DFT results

compound & space group & case & method & cell volume per atom [Å³ per atom] \\
\hline
ThLi$_2$Br$_6$ & P-31m, trigonal & - & MACE-MPA-0+D3(BJ) (machine-learned potential) & 29.2 \\
Zr$_2$N$_2$Te & P6$_3$/mmc, hexagonal & at 15 GPa & AM05 & 14.9 \\
HfSrO$_3$ & Imma, orthorhombic & - & DFT (PBEsol) & 13.5 \\
HfSc$_3$ & Immm, orthorhombic & - & HSE06 hybrid DFT & 24.3 \\